Computed values

Within r²SCAN+rVV10, the removal of one surface atom as AuCl2(g) on Cl-covered Au(100) at a coverage of 17.8 Cl atoms/nm², starting from the clean surface (lateral cell area of 1.34 nm²) (remark: not checked against measurements; a lower structure may exist; a rebuilt layer, which a real surface needn't reach; an upper bound) is found to have an energy required for removal at the least strongly held site found, any ligands being taken from the surface of 1.76 eV.